crystal & system & functional & remark & result \\
\hline
a-InGaZnO$_{4}$ obtained at a quenching rate of 270 K ps⁻¹ & O atom (bonded to 3 In and 1 Zn; 3.07 Å from the defect) at an O vacancy holding two H (charge 0; as two H on metals; the missing O was bonded to 2 In and 2 Zn; nearest metals Zn at 1.8 Å, Zn at 2.0 Å, In at 2.2 Å, Ga at 3.4 Å and Ga at 3.5 Å) & r²SCAN & such values missed their lab check; a learned potential made the glass; includes a lasting rearrangement of the glass & nuclear quadrupole coupling constant C_Q of ¹⁷O 2.73 MHz; η$_{Q}$ 0.76 \\
α-cristobalite SiO2(101) with 4.9 single silanols per nm² & reaction O-Mo(NtBu)2(NMe2)* → O-MoH(NtBu)2* + MeN=CH2 (β-hydride elimination; following O-H* + Mo(NtBu)2(NMe2)2 → O-Mo(NtBu)2(NMe2)* + HNMe2; the grafted Mo is bonded to one O of the surface), 1.63 nm² cell & transition-state theory on RPBE//r2SCAN+rVV10 & not checked against measurements; the products lie above the transition state & log10[k(100 °C)/s⁻¹] -18.6; log10[k(200 °C)/s⁻¹] -12.0; log10[k(300 °C)/s⁻¹] -7.6; log10[k(400 °C)/s⁻¹] -4.6 \\